Calculated properties

HSE06 predicts that FeNiPt₂ (100) (I4̄m2) (3.7 Å thick layer) has a magnetization M of 1.35 μB per atom.
LDA predicts that Pb₆S₂SeTe₃ (010) (C2/m) (13.2 Å thick layer) has an IP of 4.94 eV.
rVV10 gives a neutral Se vacancy defect (site 2 of 2) in Se₂Zr (P6₃/mmc) (cell size N_atoms = 36) a near-Fermi-level density of states (DOS, window half-width ≈ 0.4 eV) of 0.332 states/eV per atom.
PBEsol gives Ag₃LaSb₂ (P3̄m1) a formation enthalpy of -0.43 eV atom⁻¹.